Computed values

DFT-LDA run on MgSc2B6, (10-10) film, about 14 Å thick ({11-20} on the underlying hexagonal axes) finished: vacuum work function = 4.0 eV
GGA-PBEsol run on orthorhombic Pd2Pt13Al in Amm2, orthorhombic, middle pair (remark: doubtful) finished: energy change ΔE on forming the pair from isolated defects = 0.329 eV
GGA-PBEsol run on rhombohedral ordered In0.6Ga0.4N in R3m, rhombohedral, neutral interstitial N, 30-atom cell (remark: doubtful: the moment doesn't fit the electron count, so bands are partly filled on this k-mesh) finished: total spin magnetic moment of the cell = 1.125 μ_B, largest local spin magnetic moment μ_spin = 0.265 μ_B
r²SCAN run on tetragonal Zr4ScN4 in I4/m, tetragonal, N-site P, 1 in 16 finished: lattice constant a = 7.332 Å, c = 4.620 Å, mean dopant–neighbour distance over the 6 closest atoms = 2.444 Å, ΔV_atom/V_atom = 2.935 %
r²SCAN run on NiAs-type cobalt monoantimonide finished: D(E) averaged from about 0.4 eV below to about 0.4 eV above EF = 0.670 states/eV per atom
r²SCAN+SOC run on rhombohedral ordered Hf0.5Zr0.5Ge in R-3m, rhombohedral, neutral Zr on the Hf site, 28-atom cell finished: D(E) averaged from about 0.4 eV below to about 0.4 eV above EF = 0.214 states/eV per atom
HSE12 run on MnCu4In in P63mc, (10-10) surface, 12.7 Å film (remark: doubtful: it includes the strain energy of another functional's geometry) finished: γ_surf = 1.3 J/m2
GGA-PBEsol run on trigonal VInCsCl6 in P312, trigonal, neutral missing Cl atom, 27-atom cell (remark: not the ground state; doubtful) finished: calculated largest gap near EF = 0.605 eV
PBEsol+DMFT run on trigonal Ni2LaMgP2 in P-3m1, trigonal, Mg-site Al, 1 in 4 finished: largest long-lived d-shell local moment in the paramagnetic state = 0.065 μ_B, max. instantaneous d moment = 0.945 μ_B
r²SCAN run on tetragonal NiPt3Ca2Si4 in P-4m2, tetragonal, neutral missing Pt atom (4-fold site), 30-atom cell finished: D(E) averaged from about 0.4 eV below to about 0.4 eV above EF = 0.439 states/eV per atom
GGA-PBEsol run on trigonal TiWSi2C4 in P3m1, trigonal (remark: doubtful: the cell is unstable against strain in DFT) finished: C11 = 374.0 GPa, C12 = 130.7 GPa, C13 = 125.5 GPa, C33 = 407.5 GPa, C44 = -17.29 GPa
SOGGA run on SrCu2SiS4 in I-42m, In substituting for Si, 1 in 4 (remark: doubtful: the moment doesn't fit the electron count, so bands are partly filled on this k-mesh) finished: total spin magnetic moment of the cell = 0.847 μ_B, largest local spin magnetic moment μ_spin = 0.055 μ_B